| crystal | space group | functional | total energy with respect to the Cmmm structure [meV per atom] |
|---|---|---|---|
| SbNbO4 | P21/c | SevenNet-0 (machine-learned potential) | -154.3 |